Calculated properties

* ordered TaPtSi0.5Ge0.5 [Pm]: r²SCAN shear sound speed (polycrystalline) 2.345 km s⁻¹, Debye temperature from elastic constants 311.8 K
* Ba6CaMg(100) surface [I4/mmm], 12.7 Å film: MACE-MPA-0 (machine-learned potential) surface energy γ 0.3 J m⁻²
* CeRh2Ge2(100) surface [I4/mmm], 8.2 Å film: HSE (remark: doubtful: it includes the strain energy of another functional's geometry) surface energy γ 1.5 J m⁻²
* ZrIr2In [I4/mmm], (100) surface, 6.4 Å film: HSE12s+SOC D(E) averaged from about 0.2 eV below to about 0.2 eV above EF 0.671 states/eV per atom